Computed values

| Formula | Space group | Theory | Atomic volume [Å³ per atom] |
|---|---|---|---|
| PuSbO5 | C2/c | r2SCAN+U | 13.8 |
| Ag6 La1 Sr2 | P6/mmm | r²SCAN | 26.0 |
| Y2Ru2Sn2C | C2/m | r²SCAN | 20.0 |
| Al1 Cu1 Ga2 Y1 | I-4m2 | r²SCAN | 17.6 |
| Al3 Ni2 Ru1 | P4/mmm | r²SCAN | 12.3 |
| Ba2CaCrO6 | Fm-3m | r²SCAN | 13.8 |
| K3 Na2 O6 Re1 | C2/m | r²SCAN | 14.3 |
| Ag1 Al1 Au1 | P-6m2 | r²SCAN | 16.8 |
| LaPdAg2 | Cmcm | r²SCAN | 21.6 |
| Cl1 K4 O12 | Im-3 | r²SCAN | 17.2 |
| Au8 Cu3 | C2/m | r²SCAN | 16.0 |
| C12H14MoO3Si | P-1 | r2SCAN+rVV10 | 10.4 |
| La2Ru3Al | P63/mmc | r²SCAN | 19.3 |
| F5 Mo1 O1 Tl2 | I4mm | r2SCAN+U+rVV10 | 17.3 |
| Ca5 Ni2 Sb1 | I4/mcm | r²SCAN | 27.0 |
| Br2 Sb1 Y2 | P-3m1 | r2SCAN+rVV10 | 30.5 |
| SrCa2LaIr | P4/mmm | r²SCAN | 37.0 |
| Ag1 Mg2 Y2 | I4/mmm | r²SCAN | 25.4 |
| SmTmS3 | Pnma | r²SCAN | 21.8 |
| Al2 Au3 Pd4 | C2/m | r²SCAN | 15.6 |
| Na2Al2ZrS6 | C2/m | r²SCAN | 20.4 |
| B1 Co6 P1 | C2 | r²SCAN | 9.9 |
| Cr1 Ga3 Pd12 | P4/mmm | r²SCAN | 14.7 |
| C11H12N2O | P2_1 | r2SCAN+rVV10 | 8.7 |